Task: estimate the r2SCAN result for a (100)-oriented Ag2In3 surface (#127) (7.5 Å thick film).
Answer: mean distance to the nearest neighbour 2.865 Å, distance between the film's outermost nuclei 5.688 Å and shortest distance between two atoms 2.774 Å

Q: What does r2SCAN give for a (11-20)-oriented Ni2CuAl2 surface (#156) (7.9 Å thick film)?
A: The mean distance to the nearest neighbour is 2.376 Å, the distance between the film's outermost nuclei is 6.111 Å and the shortest distance between two atoms is 2.317 Å.

Task: estimate the r2SCAN result for a (11-20)-oriented AuCuSnBi surface (#156) (8.7 Å thick film).
Answer: mean distance to the nearest neighbour 2.664 Å, distance between the film's outermost nuclei 6.790 Å and shortest distance between two atoms 2.626 Å

Q: What does HSE06 give for a (010)-oriented Mg2Zn2Se3Te surface (#8) (6.3 Å thick film)?
A: The mean distance to the nearest neighbour is 2.481 Å, the distance between the film's outermost nuclei is 4.743 Å and the shortest distance between two atoms is 2.381 Å.